* MgCo6Zn6 in C2/m: HSE12 density of states within about 0.4 eV of the Fermi energy 0.196 states/eV per atom, DOS spin polarization near E_F 36.02 %, maximum atom-resolved spin moment 1.910 μB
* Sn8Si7C in P1, neutral Si vacancy (site 3 of 7), 32-atom cell: rSCAN density of states within about 0.4 eV of the Fermi energy 0.183 states/eV per atom
* Mn2RhGa in F-43m, V_Rh^0 defect, 32-atom host supercell: N12 (remark: not the ground state; doubtful) density of states within about 0.4 eV of the Fermi energy 0.761 states/eV per atom, DOS spin polarization near E_F 36.25 %, net spin magnetisation per cell 18.99 μB, maximum atom-resolved spin moment 3.359 μB
* Cu3NiAl6 in Amm2: r²SCAN density of states within about 0.4 eV of the Fermi energy 0.359 states/eV per atom
* Ca5Zn2Sb in Fmmm: HSE density of states within about 0.4 eV of the Fermi energy 0.719 states/eV per atom
* HfFe5 in F-43m: r²SCAN+rVV10 density of states within about 0.4 eV of the Fermi energy 0.395 states/eV per atom, DOS spin polarization near E_F -18.68 %, maximum atom-resolved spin moment 3.040 μB
* Hf2Cr3Si in P63/mmc, Nb_Hf defect, 1 in every 12 substituted: HSE density of states within about 0.4 eV of the Fermi energy 0.630 states/eV per atom
* Ru3RhPt2 in P3m1, neutral Rh vacancy, 54-atom cell: GGA-PBEsol density of states within about 0.4 eV of the Fermi energy 1.067 states/eV per atom
* Nb2Pt2Ag5Pd3 in Cm: HSEsol density of states within about 0.4 eV of the Fermi energy 0.450 states/eV per atom, NbPtPd4–NbPtAg4 mixing energy (Cmmm endmembers as reference) -36.76 meV atom⁻¹
* VIrO5 in C2/c, neutral Ir vacancy, 28-atom cell: vdW-DF density of states within about 0.4 eV of the Fermi energy 0.440 states/eV per atom, net spin magnetisation per cell 0.091 μB, maximum atom-resolved spin moment 0.043 μB
* WC-type ZrTe, Ca_Zr defect, 1 in every 18 substituted: BLYP density of states within about 0.4 eV of the Fermi energy 0.505 states/eV per atom
* Lu2FeS4 in Fd-3m: HSE density of states within about 0.4 eV of the Fermi energy 0.000 states/eV per atom, maximum atom-resolved spin moment 3.623 μB
* Ti2PdN in P63/mmc: r²SCAN density of states within about 0.4 eV of the Fermi energy 0.726 states/eV per atom
* YPd3S4 in Pm-3n, Br substituting for S, 1 in 16: HISS density of states within about 0.4 eV of the Fermi energy 0.247 states/eV per atom
* La3GaO in R-3m: HSE12 density of states within about 0.4 eV of the Fermi energy 0.464 states/eV per atom
* NbPd6Cu in P4/mmm, Cu_Pd^0 defect (next to 4 Cu and 8 Pd), 32-atom host supercell: OFR2 density of states within about 0.4 eV of the Fermi energy 0.706 states/eV per atom
* Rh2Pt3 in I4/mmm: WC density of states within about 0.4 eV of the Fermi energy 1.595 states/eV per atom
* C14 Be2W in P63/mmc, V_Be^0 defect (site 1 of 2), 36-atom host supercell: rSCAN density of states within about 0.4 eV of the Fermi energy 0.263 states/eV per atom
* La2Pd4GaAs3 in P-4m2, B_i^0 defect, 30-atom host supercell: r²SCAN+SOC density of states within about 0.4 eV of the Fermi energy 0.403 states/eV per atom
* Hf3Fe2In3 in P31m, Ga substituting for In, 1 in 9: r²SCAN+SOC density of states within about 0.4 eV of the Fermi energy 0.700 states/eV per atom
* β-MoNi4: r²SCAN density of states within about 0.4 eV of the Fermi energy 1.037 states/eV per atom, Hill-averaged shear modulus G_H 97.56 GPa, Young's modulus E in the Hill approximation 258.9 GPa, c11 348.8 GPa, c12 185.6 GPa, c13 210.8 GPa; vs lab value: Ni0.8Mo0.2 (alloy, Fm-3m): Young's modulus 189 GPa (film, electrodeposited, 29 wt% Mo, about 6 nm grains, nanoindentation)
* WMo2Al8 in C2/m: r²SCAN density of states within about 0.4 eV of the Fermi energy 0.165 states/eV per atom
* CoCuIn2 in P4/mmm, Au_Cu defect, 1 in every 8 substituted: GGA-PBEsol density of states within about 0.4 eV of the Fermi energy 0.489 states/eV per atom, net spin magnetisation per cell 0.000 μB, maximum atom-resolved spin moment 0.722 μB
* B2 RhAl in Pm-3m, Sb_Al defect, 1 in every 16 substituted: WC density of states within about 0.4 eV of the Fermi energy 0.474 states/eV per atom
* Y2Ni4CuAs3 in P-4m2, Y_i^0 defect, 30-atom host supercell: GGA-PBEsol density of states within about 0.4 eV of the Fermi energy 0.497 states/eV per atom
* TaMo7N8 in Cm, V_Mo^0 defect (site 1 of 5), 32-atom host supercell: GGA-PBEsol density of states within about 0.4 eV of the Fermi energy 0.435 states/eV per atom
* Ta3MoAs3P in Cm: r²SCAN density of states within about 0.4 eV of the Fermi energy 0.359 states/eV per atom
* Mg4Pt2Ag in R-3m, Cu_Ag defect, 1 in every 4 substituted: DFT-LDA density of states within about 0.4 eV of the Fermi energy 0.341 states/eV per atom
* WPt2 in Immm, Cd substituting for W, 1 in 9: HSE12s density of states within about 0.4 eV of the Fermi energy 0.414 states/eV per atom
* Ta4NbMo3 in Pmmm: HSEsol density of states within about 0.4 eV of the Fermi energy 0.804 states/eV per atom
* Mo2VReS8 in Cm: r²SCAN+rVV10 density of states within about 0.4 eV of the Fermi energy 0.386 states/eV per atom
* PbO2 in Pnma: HSE12s (remark: doubtful: the average over energy may be far from the value at the Fermi level itself, and can even change the other way) density of states within about 0.4 eV of the Fermi energy 0.087 states/eV per atom